Calculated properties

Crystal  System  Method  Remark  E_t − E_v (+3/+1), a-In3GaZn2O8 [eV]
interstitial In near the a-HfO2/a-In3GaZn2O8 interface  in a-HfO2, 0.5 Å from interface 1, nearest neighbours 5 O (q = +3) and 5 O + 1 Zn (q = +1)  HISS  one site in one model; includes a wider rearrangement of the stack; the defect moves or rebonds away from this site; not converged with the cell's size; the same calculation in HSE06 missed its lab check  2.93